compound & system & method & smallest bond length d(Hf–O) [Å] & d_max(Hf–O) [Å] & hafnium–phosphorus bond distance to the adsorbate [Å] \\
\hline
pristine (-111) facet of m-HfO2 & surface Hf atom (bonded to 6 O, and to P of the adsorbate; 1.1 Å below the adsorbate-free surface's top heavy atom) beside intact adsorbed PH3, θ = 0.76 nm⁻² & r2SCAN+rVV10 & 2.07 & 2.29 & 2.83 \\